amorphous-phase GeSe, reaction Ge-Ge + H2S → Ge-SH + H-Ge of one molecule with one Ge-Ge bond, at one 2.59 Å bond picked for a low transition state, with the attacked Ge bonded to 3 Se and 1 Ge, and the leaving Ge to 2 Se and 2 Ge at angles of 95°, 100° and 168° to the bond, with the molecule beside it, before it reacts; r²SCAN+rVV10 (remark: a learned potential made the glass); internuclear distance r(Ge–Ge), attacked atom to leaving atom: 2.60 angstrom; r(Ge_attacked–S_molecule): 3.33 angstrom; distance between the S of the molecule and the transferred H: 1.35 angstrom; distance between the leaving-group germanium and the transferring hydrogen: 3.12 angstrom